At the DFT-r2SCAN level, decohesion at a (111) layer of aluminum atoms substituting for copper in cubic Cu (space group #225) (1 Al per 3 primitive in-plane unit cells (planar density 6.03 × 10¹⁴ cm⁻²), electrically neutral cell, fracture plane between layers initially 2.06 Å apart) (remark: this method missed its lab check) shows a change in relaxed cleavage energy per aluminum atom (energy of segregation from the crystal to the cleaved surface, negative means embrittlement) of -0.26 eV and a relative change in relaxed W_sep vs. the pure crystal of -8.1 %.